Computed values

hydrogen-covered germanium (001) 2×1 surface, reaction Ga(CH3)3(g) + H* → Ga(CH3)2* + CH4(g) (exchange with a surface group; the two bonds swap partners) at a surface Ge atom, 2.56 nm² cell / r²SCAN+rVV10 / length of the new Ga-Ge bond in the product: 2.43 Å